Simulation summary

1. H6 Li2 O6 Pt1 (space group P-3), -1.5% biaxial strain in the (0001) plane: QSGW theoretical band gap 6.55 eV
2. S8 Ti1 Zr3 (space group P1): r2SCAN meta-GGA theoretical band gap 0.77 eV
3. Hf3 Te2 (space group I4/mmm), -0.75% biaxial strain in the (001) plane: rVV10 theoretical band gap 0.00 eV
4. Al1 Fe1 Mn2 (space group P4/mmm), on the lattice of Mn2FeGa: PBEsol+DMFT theoretical band gap 0.00 eV
5. Ir2 O8 Ti1 V1 (space group Immm): GGA-PBEsol theoretical band gap 0.00 eV
6. As1 Ba1 F1 (space group Cmcm), -2% biaxial strain in the (001) plane: DFT-LDA theoretical band gap 0.00 eV
7. Al2 As2 Ga1 P1 (space group I-4m2): GGA-PBEsol theoretical band gap 1.28 eV
8. As2 Ga4 Se1 Sn1 (space group I-42m): M08-HX theoretical band gap 3.22 eV
9. Al2 As1 In2 N2 P1 (space group Pmm2): HISS theoretical band gap 0.00 eV
10. Ga3 In1 P3 Sb1 (space group P3m1): HSE06 hybrid DFT theoretical band gap 0.36 eV
11. Cd1 Na2 Se4 Sn1 (space group I-4): r2SCAN meta-GGA theoretical band gap 1.86 eV
12. As1 Bi1 Mg4 N6 (space group Cm): HSE06 hybrid DFT theoretical band gap 2.43 eV
13. In1 Ir2 Sc1 (space group Fm-3m): HSE06 hybrid DFT theoretical band gap 0.00 eV
14. TiSnPtSe6 (space group P3m1), +3.6% biaxial strain in the (0001) plane: r2SCAN+D3(BJ) theoretical band gap 0.00 eV
15. La1 Nb1 S4 (space group C2/c): M06 theoretical band gap 1.81 eV
16. Be4 O3 S1 (space group Cm): HSE06 hybrid DFT theoretical band gap 3.87 eV